compound; system; method; remark; ΔE_pass relative to N2 molecules, E_F at mid-gap of a-InGa3Zn2O8 (negative = exothermic) [eV]; defect passivation energy using NH3 precursor, 3/2 H2 released, mid-gap Fermi level of amorphous InGa3Zn2O8 (negative = energy released) [eV]
V_O–N complex near the a-HfO2/a-InGa3Zn2O8 interface; 1.4 Å into the a-InGa3Zn2O8 from interface 1; DFT-r2SCAN; "one site in one model; includes a wider rearrangement of the stack; a lower state of another sort isn't counted; a lower structure may be missing; the passivant doesn't stay bonded at the defect; its depth differs with its charge; not checked against measurements"; 0.32; 1.31